Si36F8O68 model of FSG (SiOF) containing 7 atom % F, reaction Si-O + HBr → Si-Br + H-O of one molecule with one Si-O bond, at one 1.59 Å bond picked as typical, with the attacked Si bonded to 1 F and 3 O, and the leaving O to 2 Si at an angle of 153° to the bond
functional: r2SCAN on r2SCAN+rVV10 geometries
remark: barely checked against measurements; the glass is a bond-switching model; probably about 0.2 eV too low, to judge by coupled cluster on molecules; the attacked bond doesn't fully break
E(TS) − E(free molecule) − E(empty glass): 2.00 eV
reaction barrier measured from the molecule's most stable state beside the bond: 1.92 eV

2H-tungsten disulfide, (C_S + Va_W) complex, 2H polytype, at the measured lattice, charge 0, C1 symmetry, local vibrational mode: the highest of 6
functional: r2SCAN
harmonic vibrational frequency shift on substituting ¹³C for the defect's ¹²C: -27.6 cm^-1

monoclinic HfO2, space group P21/c, with Sc on 9.38% and P on 9.38% of cation sites, 0 GPa, Hf26Sc3P3O64 quasirandom supercell, single configuration
functional: HSE06 on r2SCAN+rVV10 geometries
remark: not checked against measurements
calculated VBM–CBM gap (counting any defect levels): 5.6 eV

orthorhombic dimolybdenum carbide (Mo2C) (Pbcn), Be_Mo, element-rich limits at μi = μi(pure element) or where a vacancy formation energy reaches zero, other compounds neglected
functional: optB86b-vdW on r2SCAN geometries
remark: not checked against measurements
solution energy of Be under Mo-rich conditions, relative to bulk Be: 1.29 eV
solution energy of Be under C-rich conditions, relative to bulk Be: 1.01 eV

diamond (carbon), Nb_C, charge -1, spin 1, about Td symmetry, nucleus: C with 4 C at 1.52 to 1.54 Å, 5.07 Å from the atom with the most spin, mean of 12 alike
functional: r2SCAN on HSE06 geometries
net spin within the atom's Voronoi cell: 0.001 electrons

tetragonal strontium titanate, Ni_Ti, charge -2, spin 1, about C4h symmetry, nucleus: Ti with 6 O at 1.82 to 2.05 Å, 3.85 Å from the atom with the most spin, mean of 6 alike
functional: DD-PBE0 on HSE06 geometries
remark: hardly checked against measurements for such a metal; some of the distortion may be the host's own
isotropic hyperfine parameter a for ⁴⁷Ti: -2.42 MHz
axial component of the ⁴⁷Ti hyperfine tensor, (A∥ − a_iso)/2: -0.35 MHz

the reaction Ir(CH2CHCH2)(CO)3(g) + 3 (CH3)2NNH2(g) → Ir(s) + 3 CH3NCH2(g) + 3 HCN(g) + 3 CO(g) + 11/2 H2(g)
functional: ωB97M(2) with measured sublimation enthalpies
remark: the same calculation in ωB97M-V missed its lab check
heat of reaction at 298 K (ΔH): 5.56 eV

O-vacancy–N complex near the SiO2/Si0.75Ge0.25(001) interface (Si0.75Ge0.25 strained to Si), distance from interface 1 into the Si0.75Ge0.25: 0.3 Å
functional: TASK
remark: one site in one model; one charge is only metastable; the defect moves or rebonds away from this site; the same calculation in HSE06 missed its lab check
E(+1/0) − EV, with EV of Si0.75Ge0.25: -0.10 eV
E(+1/-1) − EV, with EV of Si0.75Ge0.25: -0.18 eV

ferroelectric orthorhombic hafnium oxide, (Si_Hf + Ta_Hf) complex, charge -2, spin 1/2, about C1 symmetry, nucleus: O with 1 Ta at 1.99 Å and 2 Hf at 2.05 to 2.15 Å, 1.99 Å from the atom with the most spin
functional: HSE06
remark: the electron may be partly the host's own
¹⁷O A-tensor eigenvalue of smallest magnitude: -2.53 MHz
¹⁷O HFC principal value Aii (second largest in magnitude): 4.45 MHz
largest-magnitude principal value of the ¹⁷O hyperfine tensor: 7.07 MHz
A_iso^core(¹⁷O): 0.16 MHz

protolytic elimination of HCl from VOCl3 + N2H4 to form VO(NH2NH)Cl2 in the gas phase
functional: CCSD(T)//ωB97X-D3(BJ)
remark: the same calculation in ωB97M-V missed its lab check on transition metals' reaction enthalpies
H(products) − H(reactants) at 298 K: -24.7 kJ mol⁻¹

one He atom on free-standing graphene with a four-atom hole (one C and its three neighbours), saddle-point configuration for penetration
functional: r2SCAN+rVV10
distance from the midplane of the sheet: 0.00 Å
in-plane radial distance r from the defect center: 0.00 Å
partial charge on He (Bader): -0.03 e
distance d(He–C) from the guest He to the sheet's closest C: 2.27 Å
mean outward in-plane relaxation of the nearest atoms around the opening, away from the guest: 0.02 Å
maximum displacement d_max of any atom in the sheet: 0.02 Å

p(2×1)-O/Mo(110) (0.5 ML, threefold hollow), C atom (in C11H19O2; bonded to H and 2 C) of reacted 2,2,6,6-tetramethyl-3,5-heptanedione (enol) (split into C11H19O2 (on Mo) and H (on O)), at a coverage of 0.55/nm²
functional: RPBE ΔSCF on r2SCAN+rVV10 geometries
remark: its lab check passed, but had no case like this; other products may be lower
EB(C 1s) (EF = 0, calibrated to one experimental line): 283.96 eV

α-In2Se3-type monolayer of In2S2Se (S-In-S-In-Se from the bottom), AbBaC stacking (polar) at the polar form's lattice, energy zero at the polar form with the 4-fold metal below
functional: PBEsol
remark: not checked against measurements
energy relative to the polar phase: 6.80 meV per 5-atom cell

c-silicon, (Sn_Si + Cr_i) complex, charge +1, spin 5/2, about C2v symmetry, nucleus: Si with 4 Si at 2.33 to 2.35 Å, 4.8 Å from the atom with the most spin, mean of 2 alike
functional: DD-PBE0 on HSE06 geometries
net spin within the atom's Voronoi cell: 0.013 electrons

wurtzite gallium nitride, (B_Ga + Sc_Ga) complex, charge 0, Cs symmetry, local vibrational mode: the highest of 6
functional: HSE06 at r2SCAN's lattice
harmonic wavenumber: 806 cm^-1

single-layer α-In2Se3-structured In2SSe2 with atomic planes Se/In/S/In/Se from the bottom up, in a form that is polar, but stacked as AbBaC, on the polar form's lattice
functional: LDA
remark: not checked against measurements
energy relative to the polar phase: 11.72 meV per 5-atom cell

Ge dangling bond (backed by two Ge and one O) with added O near the interface of GeO2 on Ge(001), 0.8 angstroms inside the germanium from interface 1
functional: HISS
remark: one site in one model; a metastable level in HSE06; a lower structure may be missing; the passivant also bonds to other atoms; includes a wider rearrangement of the stack; its depth differs with its charge; the same calculation in HSE06 missed its lab check
defect level (0/-1) above EV of germanium: 0.27 eV

Hf2Si2O5N2 glass, reaction Hf-O + HBr → Hf-Br + H-O of one molecule with one Hf-O bond, at a representative 1.97 Å bond without the molecule present, the attacked Hf binds 4 O and 2 N and the leaving O binds 2 Hf at 132° to the bond
functional: r2SCAN+rVV10
remark: a learned potential made the glass
Bader charge on Hf at the site of attack: 2.56 e
Bader charge of the leaving oxygen: -1.23 e

reaction Rh(hfac)(CO)2* → Rh(CO)2* + hfac* on Rh(111) precovered with 2.5 I per nm², 1.57 nm² cell, hfac: hexafluoroacetylacetonate
functional: optB88-vdW//rev-vdW-DF2
remark: the same calculation in rev-vdW-DF2 missed its lab check on clean surfaces' barriers; a ligand is bound by another atom than usual; the barrier may be too high, as the path starts above the reactants' lowest state
Ea of the reverse step, with the products adsorbed apart as the reference: 0.98 eV

OH/H-terminated Si0.5Ge0.5(100), OH on the dimer Si and H on the dimer Ge, alternating sides along the row, reaction O-H* + Si2Cl6 → O-Si(SiCl3)Cl2* + HCl (first ligand exchange; SiCl3 = trichlorosilyl), surface supercell of 1.22 nm²
functional: RPBE//r2SCAN+rVV10
remark: r2SCAN+rVV10 missed its lab check on barriers; one random arrangement of the alloy
Ea,fwd, largest local-minimum-to-saddle rise: 0.91 eV
ETS − E(separated reactants): 1.51 eV
reverse activation barrier, largest minimum-to-saddle rise: 1.06 eV
overall kinetic barrier for reaction and desorption (largest cumulative climb between any state and a later one): 1.51 eV

cubic platinum dialuminide (PtAl2) (Fm-3m), CaF2-type, uniaxial tensile stress along [111] superimposed on a fixed hydrostatic pressure of 4 GPa, other stresses relaxed, stress and strain measured from the pressurized state
functional: r2SCAN
remark: past the first instability in r2SCAN
enthalpy change ΔH at a tensile strain of 30%: 366.4 meV/atom
enthalpy change ΔH at a tensile strain of 32.5%: 413.1 meV/atom
enthalpy change ΔH at a tensile strain of 33.8%: 437.7 meV/atom
enthalpy change ΔH at a tensile strain of 35%: 460.0 meV/atom
enthalpy change ΔH at a tensile strain of 36.2%: 483.0 meV/atom
enthalpy change ΔH at a tensile strain of 37.5%: 504.7 meV/atom

Ru(0001) (clean), band of the C-H stretch of CH3 bonded to N (mixed with the antisymmetric C-H stretch of CH3 bonded to N; the 3rd highest in wavenumber of 7 such; one mode per cell) at the reacting site after the step Ta(NMe2)5 → Ta(NMe2)4* + NMe2*, simulation cell of 1.0 nm²
functional: rev-vdW-DF2
remark: such values missed their lab check in r2SCAN+rVV10; the product may have lower forms
harmonic wavenumber: 2933 cm^-1

H/GaAs(110) with 4.4 H atoms nm⁻² adsorbed on the originally clean surface, removal of one surface atom as AsH3(g), cell area 1.35 nm²
functional: rev-vdW-DF2//r2SCAN+rVV10
remark: not checked against measurements; an upper bound
E_rem, lowest value among the sites found, any ligands sourced from the surface: 2.04 eV

single-layer GeTe with the SnS-type structure, paraelectric phase, fully relaxed
functional: LDA
remark: not checked against measurements; the gap closes, so it's sensitive to the k-mesh
E_tot w.r.t. the polar form: 8.57 meV per 4-atom cell

non-crystalline In-Zn oxide of metal composition In:Zn = 5:1, In atom (neighbours O at 2.08, 2.09, 2.12, 2.17 and 2.19 Å; nearest metal Zn at 3.26 Å; 2.47 Å from the defect) at an O vacancy (charge +2; the missing O was bonded to 3 In; nearest metals In at 2.5 Å, In at 2.6 Å, In at 2.6 Å, In at 3.4 Å and In at 3.4 Å)
functional: HSE06 on r2SCAN geometries
remark: such values missed their lab check, which had only other elements; a learned potential made the glass; the sign means little, as η is near 1
quadrupole coupling constant C_Q of ¹¹⁵In: -96 MHz
asymmetry parameter of the nuclear quadrupole interaction: 0.99

W on Hf's site near the interface of monoclinic HfO2(001) on amorphous SiO2, 1.1 Å into monoclinic HfO2 from interface 2, site bonded to 7 O
functional: HSE06
remark: one site in one model
net spin moment of the cell at charge +1: 1 μB
d(W–O), shortest bond of the W atom, q = +1: 1.862 Å
net atomic charge on the W atom from IAO population analysis, charge state +1: 1.88 e
largest Hirshfeld atomic magnetic moment, on W, in charge state +1: 0.74 μB

aqueous Si(CH2OH)(OH)2-OSiH3, before any attack on the bond shown by the dash
functional: B3LYP-D4/C-PCM
interatomic distance r(Si-O) for the bond to the departing group: 1.628 Å

α-alumina, (F_O + La_Al) complex, lowest-energy configuration for each charge state
functional: r2SCAN
remark: not checked against measurements
V_rel (q = +1, EF = VBM): 19.6 Å3
ΔV_rel (q = +1, EF = EC): 27.5 Å3
biaxial strain coefficient of the formation energy ((001) plane, tensile strain positive) in charge state +1, Fermi energy at the valence-band maximum: -552 meV/%
strain sensitivity of the defect formation energy under [100] uniaxial tensile stress, signed minimum over orientations (q = +1, Fermi level at VBM): -204 meV/%
maximum strain derivative of the defect formation energy over orientations, uniaxial tension along [100], charge state +1, Fermi level at the VBM: -181 meV/%

a-In–Ga–Zn–O with cation ratio In:Ga:Zn = 1:2:1, O atom (bonded to 1 In, 1 Ga and 1 Zn; 2.84 Å from the defect) at interstitial H (charge -1; as H on metal; nearest metals Ga at 1.7 Å, In at 2.1 Å, Zn at 3.5 Å, Ga at 3.6 Å and Ga at 3.8 Å)
functional: r2SCAN
remark: not checked against measurements; a learned potential made the glass; usually not the lowest form at this charge; includes a lasting rearrangement of the glass; without the cell's charged background, about 0.2 eV higher per unit of positive charge; with the core hole its sign may differ
O 1s BE shift (initial state only) vs. mean O BE of the defect-free film: -0.41 eV
initial-state ΔBE(O 1s) vs. the same atom without the defect: -0.01 eV

decomposition of surface-bound SiHCl3 to surface-bound SiHCl2 and Cl on Si-terminated PtSi(011) (b < a < c) bearing an Si precoverage of 15.8 per nm², A = 1.58 nm²
functional: RPBE//rev-vdW-DF2
remark: the surface itself rearranges; the layer rearranges into a lower form than its reference; the layer rearranges into a higher form than its reference, and a lower one may exist; the search may have missed a lower arrangement of the layer; the saddle is mainly another motion than the bond's breaking
Ea of the reverse step, with the products adsorbed apart as the reference: 1.87 eV

the transition state of the gas-phase protolysis RuOF3I + HI → RuOF2I2 + HF, singlet path
functional: ωB97X-D3(BJ)
Ru-F distance (breaking bond): 1.98 Å
breaking-bond Ru-F MBO: 0.57
H-I distance (breaking bond): 1.70 Å
breaking-bond H-I MBO: 0.76
d(Ru–I) of the forming bond: 2.87 Å
BO_Mayer(Ru–I) of the forming bond: 0.57

gas-phase oxygen transfer Ir(hfac)(CO) + N2O → IrO(hfac)(CO) + N2, hfac: hexafluoroacetylacetonate
functional: r2SCAN-D4//ωB97X-D3(BJ)
remark: the same calculation in ωB97M-V missed its lab check on transition metals' reaction enthalpies; strong spin-orbit coupling is left out
H(products) − H(reactants) at 298 K: -212.8 kJ mol⁻¹